First-principles data

When Ti<sub>2</sub>PtAl<sub>3</sub> (space group P3m1) is calculated with EAM (force field) (remark: doubtful: it relaxed to a cell whose proportions differ from the given one's by over 8%), the shear modulus (Hill average) is 33.05 GPa, the Young's modulus (Hill average) is 89.13 GPa, the elastic constant C11 is 170.6 GPa, the elastic constant C12 is 88.74 GPa, the elastic constant C13 is 63.26 GPa and the elastic constant C33 is 127.9 GPa.
When LaScGe2O7 (space group C2) is calculated with PBEsol, the shear modulus (Hill average) is 44.85 GPa, the Young's modulus (Hill average) is 119.4 GPa, the Poisson's ratio (Hill average) is 0.331, the longitudinal speed of sound in a polycrystal is 6.022 km/s and the transverse speed of sound in a polycrystal is 3.028 km/s.
We ran PET-OMAD-S (machine-learned potential) on Al<sub>5</sub>P<sub>2</sub>As<sub>2</sub>Sb (space group Imm2) and found that its shear modulus (Hill average) is 35.29 GPa, its Young's modulus (Hill average) is 90.52 GPa, its Poisson's ratio (Hill average) is 0.283, its Vickers hardness (empirical estimate) is 5.328 GPa, its longitudinal speed of sound in a polycrystal is 5.864 km/s and its transverse speed of sound in a polycrystal is 3.228 km/s.
We ran rVV10 on PtS<sub>2</sub>Cl<sub>2</sub> (space group C2/m) and found that its shear modulus (Hill average) is 21.33 GPa, its Young's modulus (Hill average) is 54.05 GPa and its Poisson's ratio (Hill average) is 0.267.
When Pb<sub>4</sub>Cd<sub>2</sub>SeS<sub>3</sub>Te<sub>2</sub> (space group Cm) is calculated with MACE-MPA-0 (machine-learned potential), the shear modulus (Hill average) is 15.38 GPa, the Young's modulus (Hill average) is 41.32 GPa, the highest zone-centre vibration of the computed cell is 216.4 cm⁻¹, the energy of mixing from Pb2CdSe2Te and Pb2CdS2Te in the P3m1 structure is 2.142 meV/atom, the Poisson's ratio (Hill average) is 0.343 and the longitudinal speed of sound in a polycrystal is 2.969 km/s.
We ran MEAM (force field) on VNi (space group P21/m) and found that its shear modulus (Hill average) is 94.11 GPa, its Young's modulus (Hill average) is 243.2 GPa, its Poisson's ratio (Hill average) is 0.292, its longitudinal speed of sound in a polycrystal is 6.622 km/s, its transverse speed of sound in a polycrystal is 3.587 km/s and its elastic Debye temperature is 514.2 K.
When CaLu<sub>2</sub>O<sub>4</sub> (space group Fd-3m) is calculated with PBEsol, the shear modulus (Hill average) is 50.48 GPa, the Young's modulus (Hill average) is 133.9 GPa, the elastic constant C11 is 173.3 GPa, the elastic constant C12 is 105.5 GPa and the elastic constant C44 is 65.93 GPa.
We ran PET-OMat-S (machine-learned potential) on MgNa2SnS4 (space group I-4) and found that its shear modulus (Hill average) is 9.17 GPa, its Young's modulus (Hill average) is 24.85 GPa, its elastic constant C11 is 51.48 GPa, its elastic constant C12 is 24.74 GPa, its elastic constant C13 is 27.13 GPa and its elastic constant C33 is 25.52 GPa.
We ran PET-OMat-S (machine-learned potential) on Sr<sub>2</sub>Pb (space group Fm-3m) and found that its shear modulus (Hill average) is 14.18 GPa, its Young's modulus (Hill average) is 34.72 GPa, its elastic constant C11 is 46.44 GPa, its elastic constant C12 is 8.27 GPa, its elastic constant C44 is 11.61 GPa and its Poisson's ratio (Hill average) is 0.224.
We ran PET-OMat-S (machine-learned potential) on CaPdAu (space group Imma) and found that its shear modulus (Hill average) is 37.04 GPa, its Young's modulus (Hill average) is 97.59 GPa, its Poisson's ratio (Hill average) is 0.317, its longitudinal speed of sound in a polycrystal is 3.855 km/s, its transverse speed of sound in a polycrystal is 1.994 km/s and its elastic Debye temperature is 243.2 K.
When Rb<sub>5</sub>NaS<sub>2</sub>Te (space group P4/mmm) is calculated with SevenNet-l3i5 (machine-learned potential), the shear modulus (Hill average) is 4.78 GPa, the Young's modulus (Hill average) is 12.90 GPa, the elastic constant C11 is 25.63 GPa, the elastic constant C12 is 6.48 GPa, the elastic constant C13 is 9.92 GPa and the elastic constant C33 is 25.46 GPa.
We ran MACE-MPA-0 (machine-learned potential) on W<sub>2</sub>Nb<sub>2</sub>CN<sub>3</sub> (space group Amm2) and found that its shear modulus (Hill average) is 109.6 GPa, its Young's modulus (Hill average) is 292.8 GPa, its Poisson's ratio (Hill average) is 0.336, its longitudinal speed of sound in a polycrystal is 6.076 km/s, its transverse speed of sound in a polycrystal is 3.022 km/s and its elastic Debye temperature is 460.9 K.
We ran PET-OMAD-S (machine-learned potential) on GaAl<sub>4</sub>As<sub>4</sub>Sb (space group Imm2) and found that its shear modulus (Hill average) is 33.83 GPa, its Young's modulus (Hill average) is 85.78 GPa, its Poisson's ratio (Hill average) is 0.268, its Vickers hardness (empirical estimate) is 5.109 GPa, its longitudinal speed of sound in a polycrystal is 5.077 km/s and its transverse speed of sound in a polycrystal is 2.859 km/s.
When AgAlSnTe<sub>3</sub>S (space group P1) is calculated with MACE-MPA-0+D3(BJ) (machine-learned potential), the shear modulus (Hill average) is 12.68 GPa, the Young's modulus (Hill average) is 33.42 GPa, the highest zone-centre vibration of the computed cell is 374.7 cm⁻¹, the energy of mixing from AgAlSnTe4 and AgAlSnS4 in the I-4 structure is 19.44 meV/atom, the Poisson's ratio (Hill average) is 0.317 and the longitudinal speed of sound in a polycrystal is 2.996 km/s.
We ran EAM (force field) on Ag<sub>3</sub>CuAl<sub>2</sub> (space group P3m1) and found that its shear modulus (Hill average) is 30.49 GPa, its Young's modulus (Hill average) is 83.17 GPa, its elastic constant C11 is 157.9 GPa, its elastic constant C12 is 91.19 GPa, its elastic constant C13 is 67.40 GPa and its elastic constant C33 is 153.0 GPa.
We ran EAM (force field) on Ti<sub>3</sub>Al<sub>2</sub> (space group R-3m) and found that its shear modulus (Hill average) is 19.01 GPa, its Young's modulus (Hill average) is 53.06 GPa, its elastic constant C11 is 137.6 GPa, its elastic constant C12 is 66.34 GPa, its elastic constant C13 is 49.00 GPa and its elastic constant C33 is 159.1 GPa.
We ran PET-MAD-S 1.6 (machine-learned potential) on CaAs2O6 (space group C2/m) and found that its shear modulus (Hill average) is 27.03 GPa, its Young's modulus (Hill average) is 64.60 GPa, its Poisson's ratio (Hill average) is 0.195, its longitudinal speed of sound in a polycrystal is 4.437 km/s, its transverse speed of sound in a polycrystal is 2.731 km/s and its elastic Debye temperature is 367.4 K.
When HfPtCuSi<sub>2</sub> (space group I-4m2) is calculated with MACE-MPA-0 (machine-learned potential), the shear modulus (Hill average) is 60.69 GPa, the Young's modulus (Hill average) is 163.8 GPa, the elastic constant C11 is 224.7 GPa, the elastic constant C12 is 130.3 GPa, the elastic constant C13 is 159.3 GPa and the elastic constant C33 is 333.0 GPa.
When NiAgCu2 (space group P2/m) is calculated with EAM (force field), the shear modulus (Hill average) is 22.72 GPa, the Young's modulus (Hill average) is 63.93 GPa, the Poisson's ratio (Hill average) is 0.407, the longitudinal speed of sound in a polycrystal is 3.978 km/s, the transverse speed of sound in a polycrystal is 1.577 km/s and the elastic Debye temperature is 224.3 K.
When Al<sub>2</sub>TaNbO<sub>8</sub> (space group Imm2) is calculated with PBEsol0+SOC, the shear modulus (Hill average) is 129.8 GPa, the Young's modulus (Hill average) is 331.1 GPa, the highest zone-centre vibration of the computed cell is 905.7 cm⁻¹, the energy of mixing from AlNbO4 and AlTaO4 in the I41md structure is 0.043 meV/atom, the Poisson's ratio (Hill average) is 0.276 and the longitudinal speed of sound in a polycrystal is 8.181 km/s.
We ran SevenNet-l3i5 (machine-learned potential) on IrCo<sub>2</sub>AlGa<sub>2</sub> (space group I4mm) and found that its shear modulus (Hill average) is 56.59 GPa, its Young's modulus (Hill average) is 155.7 GPa, its highest zone-centre vibration of the computed cell is 332.4 cm⁻¹, its energy of mixing from IrCo2Al3 and IrCo2Ga3 in the P4/mmm structure is -1.943 meV/atom, its Poisson's ratio (Hill average) is 0.376 and its longitudinal speed of sound in a polycrystal is 5.219 km/s.
When Y<sub>3</sub>Sc<sub>2</sub>AlN<sub>6</sub> (space group P3m1) is calculated with PET-OMat-S (machine-learned potential), the shear modulus (Hill average) is 108.4 GPa, the Young's modulus (Hill average) is 269.3 GPa, the elastic constant C11 is 322.0 GPa, the elastic constant C12 is 119.0 GPa, the elastic constant C13 is 78.56 GPa and the elastic constant C33 is 371.2 GPa.
When In<sub>3</sub>AlAsSb<sub>3</sub> (space group Pm) is calculated with PBEsol, the shear modulus (Hill average) is 22.71 GPa, the Young's modulus (Hill average) is 58.80 GPa, the Poisson's ratio (Hill average) is 0.294, the Vickers hardness (empirical estimate) is 3.430 GPa, the longitudinal speed of sound in a polycrystal is 3.818 km/s and the transverse speed of sound in a polycrystal is 2.061 km/s.
When Ga<sub>4</sub>P<sub>3</sub>N (space group Cm) is calculated with PBEsol, the shear modulus (Hill average) is 54.08 GPa, the Young's modulus (Hill average) is 136.4 GPa, the highest zone-centre vibration of the computed cell is 511.0 cm⁻¹, the energy of mixing from GaN and GaP in the P63mc structure is 165.0 meV/atom, the Poisson's ratio (Hill average) is 0.261 and the Vickers hardness (empirical estimate) is 8.166 GPa.